Compound; Space group; Case; lab value; Method; Remark; Result
Ti4PtZn; P4/mmm; (110) surface, 8.8 Å film; -; r2SCAN+SOC; -; DOS within ~0.2 eV of E_F 1.052 states/eV per atom
Sc4SbTe3; Pmm2, #25; -; -; r2SCAN+SOC; -; DOS within ~0.4 eV of E_F 0.598 states/eV per atom
ZnTe; P6422, #181; -; ZnTe (sphalerite, F-43m): band gap 2.2 eV; GW (G₀W₀@r2SCAN); -; "calculated largest E_g near the Fermi energy 1.500 eV; calculated ε(lowest unoccupied) − ε(highest occupied) 1.500 eV"
Mg3Zn5S5Se3; P3m1; neutral F interstitial, 48-atom cell; -; LC-ωPBE; doubtful; "total spin moment m_s of the cell 0.000 Bohr magnetons; largest single-site spin moment (m_max) 0.132 Bohr magnetons"